First-principles data

## Rb3Pa2S5Cl2 [I4/mmm]
r2SCAN+rVV10 results
nearest-neighbour Pa–S distance: 2.62 Å
nearest-neighbour Pa–Cl distance: 2.75 Å
nearest-neighbour Rb–Cl distance: 3.26 Å
nearest-neighbour Rb–S distance: 3.43 Å

## SrMg2Pd [Cmcm]
r²SCAN results
perceptual lightness L*: 85
color coordinate a*: -1
CIELAB b*: 13
C*_ab: 13